Simulation summary

Formula  Symmetry  System  Theory  Remark  Specific surface energy [J m⁻²]
IrMg2Si2 (100) surface  P4/mbm  6.2 Å thick film  MS1  doubtful: it includes the strain energy of another functional's geometry  1.51
SrYAuSe3  P21/m  (010) surface, 10.2 Å film  GGA-PBEsol  -  0.71
Ba2Sr6Ca  C2/m  (100) surface, 12.6 Å film  PET-OMat-S (machine-learned potential)  -  0.32
FO4Rb3 (100) surface  I4/mmm  4.0 Å thick film  HSE  doubtful: it includes the strain energy of another functional's geometry  0.21
Cu3Ni (11-20) surface  P-6m2  6.2 Å thick film  HSE  doubtful: it includes the strain energy of another functional's geometry  1.37
ThPd2Ge2  I4/mmm  (100) surface, 6.4 Å film  MACE-MPA-0 (machine-learned potential)  -  1.24
PPdSr (11-20) surface  P-6m2  6.1 Å thick film  LDA  doubtful: it includes the strain energy of another functional's geometry  1.27
Co2Cu3Ni (11-20) surface  P3m1  4.9 Å thick film  vdW-DF-cx  doubtful: it includes the strain energy of another functional's geometry  2.75
CuGa2Sc2 (010) surface  C2/m  4.1 Å thick film  r²SCAN  -  1.62
Ag2BaSb2 (110) surface  P4/nmm  4.8 Å thick film  HSE  doubtful: it includes the strain energy of another functional's geometry  0.57
Ta4MoC4  I4/m  (100) surface, 10.4 Å film  PET-OMAD-S (machine-learned potential)  -  2.76
Mg3Y2Sc  P4/mmm  (110) surface, 7.8 Å film  LDA  doubtful: it includes the strain energy of another functional's geometry  1.18
Al3CoPd2 (110) surface  P4/mmm  6.2 Å thick film  HSE  doubtful: it includes the strain energy of another functional's geometry  1.54
AcCFN2 (010) surface  P21/m  6.2 Å thick film  GGA-PBEsol  -  0.73
TaMo3  Fm-3m  (110) surface, 13.4 Å film  r²SCAN+SOC  doubtful: it includes the strain energy of another functional's geometry  3.03
Bi5Se8 (001) surface  F-43m  17.9 Å thick film  r²SCAN+D4+SOC  doubtful: it includes the strain energy of another functional's geometry  0.22
Cu2GaY2 (010) surface  C2/c  10.8 Å thick film  HSE  doubtful: it includes the strain energy of another functional's geometry  1.30
Cu3Ti-type Cu3Sn (001) surface  -  14.3 Å thick film  vdW-DF2  doubtful: it includes the strain energy of another functional's geometry  0.18
pyrite N2Pd (110) surface  Pa-3  5.1 Å thick film  MACE-MPA-0 (machine-learned potential)  -  -0.95
Sc2Au4ZnGa  R-3m  (11-20) surface, 4.6 Å film  PET-OMat-S (machine-learned potential)  -  0.90
Cl6Pb2Pd (001) surface  P21/c  4.0 Å thick film  r²SCAN  -  0.14
AsBi2S (11-20) surface  R-3m  4.0 Å thick film  LDA  -  0.38
Bi2Br2MgMnS4 (100) surface  C2/m  12.5 Å thick film  HISS  not the ground state; doubtful: it includes the strain energy of another functional's geometry  0.35
CdHg2Te3  Cc  (010) surface, 20.7 Å film  r²SCAN+D3(BJ)-ATM+SOC  doubtful: it includes the strain energy of another functional's geometry  0.30